Computed values

TaGa2O4 (Imma) was studied in DFT (PBEsol), where its enthalpy of formation equals -1.76 eV atom⁻¹.